Calculated properties

a free-standing (01-12) film of 8 cation layers cut from α (corundum, R-3c) Al2O3, indexed on a 4.8 × 4.8 × 13.0 Å cell, with 3 H2O taken up on each face per 24 Å² cell by r²SCAN on r²SCAN+rVV10 geometries (remark: not checked against measurements) => energy relative to bulk corundum (α phase, R3̄c) and isolated H₂O at 0 K -120.4 meV per cation